First-principles data

With r²SCAN+U, we obtain for Co2Cs2O5 [C2/m, monoclinic] a largest atomic moment of 2.83 μB, a magnetisation of 0.00 T and a lead of parallel spins over the best other order of -158 meV per magnetic atom. Calculations on MnO24P6Ti4 [R-3, rhombohedral] with r²SCAN+U (remark: the magnetic order is undecided) yield a largest atomic moment of 4.37 μB, a magnetisation of 0.13 T and a lead of parallel spins over the best other order of 0.0 meV per magnetic atom. With r²SCAN+U, we obtain for double perovskite La2MnO6Ti a largest atomic moment of 4.18 μB, a magnetisation of 0.00 T and a lead of parallel spins over the best other order of -3 meV per magnetic atom. Calculations on K2CuMoF6 [P-3m1] with r²SCAN+U yield a largest atomic moment of 1.72 μB, a magnetisation of 0.00 T and a lead of parallel spins over the best other order of -5 meV per magnetic atom. With DFT (r2SCAN), we obtain for MnRbS2 [C2/c, monoclinic] a largest atomic moment of 3.23 μB, a magnetisation of 0.00 T and a lead of parallel spins over the best other order of -173 meV per magnetic atom. Calculations on MoO6Sr2Ta [I4/m, tetragonal] with r²SCAN+U yield a largest atomic moment of 1.66 μB, a magnetisation of 0.00 T and a lead of parallel spins over the best other order of -46.5 meV per magnetic atom. With r²SCAN+U, we obtain for Cd4Fe2O7Zn [C2/m, monoclinic] a largest atomic moment of 3.43 μB, a magnetisation of 0.00 T and a lead of parallel spins over the best other order of -22 meV per magnetic atom. Calculations on Eu2O9Ta5 [P4/mmm, tetragonal] with DFT (r2SCAN) (remark: the magnetic order is undecided) yield a largest atomic moment of 6.82 μB, a magnetisation of 0.79 T, a size of the spin polarisation at Fermi level of 7 % and a lead of parallel spins over the best other order of 2 meV per magnetic atom.